First-principles data

- RuTaLiSi in F$\bar{4}$3m: DFT-PBEsol elastic constant C44 138.5 GPa, Poisson's ratio (Hill average) 0.290, longitudinal speed of sound in a polycrystal 5.830 km/s, transverse speed of sound in a polycrystal 3.170 km/s, elastic Debye temperature 443.1 K
- RuW$_{3}$ in Fm$\bar{3}$m: DFT-PBEsol elastic constant C44 141.8 GPa, Poisson's ratio (Hill average) 0.346, longitudinal speed of sound in a polycrystal 5.137 km/s, transverse speed of sound in a polycrystal 2.495 km/s, elastic Debye temperature 336.8 K
- CrRh2 in P63/mmc: SevenNet-l3i5 (machine-learned potential) elastic constant C44 69.72 GPa, Poisson's ratio (Hill average) 0.352, longitudinal speed of sound in a polycrystal 5.314 km/s, transverse speed of sound in a polycrystal 2.537 km/s, elastic Debye temperature 356.7 K
- AlIrTaLi in F$\bar{4}$3m: DFT (LDA) elastic constant C44 149.6 GPa, Poisson's ratio (Hill average) 0.270, longitudinal speed of sound in a polycrystal 5.332 km/s, transverse speed of sound in a polycrystal 2.995 km/s, elastic Debye temperature 412.5 K
- Ru$_{4}$NbHfTi$_{2}$ in P4/mmm: MACE-MPA-0 (machine-learned potential) elastic constant C44 62.60 GPa, Poisson's ratio (Hill average) 0.344, longitudinal speed of sound in a polycrystal 5.295 km/s, transverse speed of sound in a polycrystal 2.581 km/s, elastic Debye temperature 345.9 K
- MgSc2HfO6 in R3: MACE-MPA-0 (machine-learned potential) elastic constant C44 78.55 GPa, Poisson's ratio (Hill average) 0.282, longitudinal speed of sound in a polycrystal 6.886 km/s, transverse speed of sound in a polycrystal 3.795 km/s, elastic Debye temperature 552.0 K
- SnGeSi8 in R3m: PET-MAD-S 1.6 (machine-learned potential) elastic constant C44 41.91 GPa, Poisson's ratio (Hill average) 0.249, Vickers hardness (empirical estimate) 7.142 GPa, longitudinal speed of sound in a polycrystal 6.669 km/s, transverse speed of sound in a polycrystal 3.855 km/s, elastic Debye temperature 456.7 K
- SnGaPt$_{4}$ in P4/mmm: MACE-MPA-0 (machine-learned potential) elastic constant C44 40.80 GPa, Poisson's ratio (Hill average) 0.390
- Au$_{9}$Pd$_{2}$Li in P$\bar{3}$m1: PET-OMat-S (machine-learned potential) elastic constant C44 19.39 GPa, Poisson's ratio (Hill average) 0.413, longitudinal speed of sound in a polycrystal 3.132 km/s, transverse speed of sound in a polycrystal 1.208 km/s, elastic Debye temperature 158.2 K
- In$_{4}$HgAs$_{4}$Se in R3m: PET-OMat-S (machine-learned potential) elastic constant C44 20.36 GPa, Poisson's ratio (Hill average) 0.288, longitudinal speed of sound in a polycrystal 3.678 km/s, transverse speed of sound in a polycrystal 2.008 km/s, elastic Debye temperature 214.8 K
- ordered Sr$_{0.5}$Ba$_{0.5}$TiN$_{2}$ in P4mm: SevenNet-l3i5 (machine-learned potential) elastic constant C44 36.75 GPa, Poisson's ratio (Hill average) 0.317, longitudinal speed of sound in a polycrystal 5.605 km/s, transverse speed of sound in a polycrystal 2.901 km/s, elastic Debye temperature 387.4 K
- CuW$_{4}$ in I4/m: EAM (force field) elastic constant C44 128.5 GPa, Poisson's ratio (Hill average) 0.272, longitudinal speed of sound in a polycrystal 4.789 km/s, transverse speed of sound in a polycrystal 2.681 km/s, elastic Debye temperature 356.6 K
- Ba2VS2Se2 in I4/mmm: PET-OMat-S (machine-learned potential) elastic constant C44 19.92 GPa, Poisson's ratio (Hill average) 0.277, longitudinal speed of sound in a polycrystal 4.194 km/s, transverse speed of sound in a polycrystal 2.329 km/s, elastic Debye temperature 259.3 K
- LiKSe in P4/nmm: DFT-PBEsol elastic constant C44 13.82 GPa, Poisson's ratio (Hill average) 0.243, longitudinal speed of sound in a polycrystal 4.062 km/s, transverse speed of sound in a polycrystal 2.366 km/s, elastic Debye temperature 271.7 K
- LuScO2 in R-3m: SevenNet-l3i5 (machine-learned potential) elastic constant C44 38.01 GPa, Poisson's ratio (Hill average) 0.308, longitudinal speed of sound in a polycrystal 4.896 km/s, transverse speed of sound in a polycrystal 2.581 km/s, elastic Debye temperature 340.0 K
- AuNiPd$_{4}$ in P4/mmm: MACE-MPA-0 (machine-learned potential) elastic constant C44 75.45 GPa, Poisson's ratio (Hill average) 0.352, longitudinal speed of sound in a polycrystal 4.179 km/s, transverse speed of sound in a polycrystal 1.999 km/s, elastic Debye temperature 270.4 K
- BaZr2As2 in I4/mmm: PET-MAD-S 1.6 (machine-learned potential) elastic constant C44 21.05 GPa, Poisson's ratio (Hill average) 0.315, longitudinal speed of sound in a polycrystal 3.795 km/s, transverse speed of sound in a polycrystal 1.973 km/s, elastic Debye temperature 220.5 K
- Au$_{3}$Ir in I4/mmm: PET-MAD-S 1.6 (machine-learned potential) elastic constant C44 58.27 GPa, Poisson's ratio (Hill average) 0.400, longitudinal speed of sound in a polycrystal 3.430 km/s, transverse speed of sound in a polycrystal 1.402 km/s, elastic Debye temperature 185.4 K
- RhLaTe in F$\bar{4}$3m: DFT (LDA) elastic constant C44 25.35 GPa, Poisson's ratio (Hill average) 0.345, longitudinal speed of sound in a polycrystal 4.258 km/s, transverse speed of sound in a polycrystal 2.069 km/s, elastic Debye temperature 239.4 K
- Bi$_{2}$BeCs$_{4}$ in R$\bar{3}$m: PET-OMat-S+D3(BJ) (machine-learned potential) elastic constant C44 3.96 GPa, Poisson's ratio (Hill average) 0.279, longitudinal speed of sound in a polycrystal 1.948 km/s, transverse speed of sound in a polycrystal 1.078 km/s, elastic Debye temperature 96.30 K
- GaIn$_{3}$YN$_{5}$ in R3m: PET-OMAD-S (machine-learned potential) elastic constant C44 23.42 GPa, Poisson's ratio (Hill average) 0.360, longitudinal speed of sound in a polycrystal 5.415 km/s, transverse speed of sound in a polycrystal 2.530 km/s, elastic Debye temperature 342.7 K
- Zn$_{3}$Au$_{2}$Rh in P4/mmm: MACE-MPA-0 (machine-learned potential) elastic constant C44 53.34 GPa, Poisson's ratio (Hill average) 0.393, longitudinal speed of sound in a polycrystal 3.670 km/s, transverse speed of sound in a polycrystal 1.543 km/s, elastic Debye temperature 209.0 K
- Al$_{7}$P$_{4}$As$_{3}$ in R3m: PET-OMAD-S (machine-learned potential) elastic constant C44 34.03 GPa, Poisson's ratio (Hill average) 0.283, Vickers hardness (empirical estimate) 5.888 GPa, longitudinal speed of sound in a polycrystal 6.591 km/s, transverse speed of sound in a polycrystal 3.623 km/s, elastic Debye temperature 432.6 K
- PdLaP in P$\bar{6}$m2: PET-OMAD-S (machine-learned potential) elastic constant C44 40.03 GPa, Poisson's ratio (Hill average) 0.319, longitudinal speed of sound in a polycrystal 4.709 km/s, transverse speed of sound in a polycrystal 2.429 km/s, elastic Debye temperature 296.0 K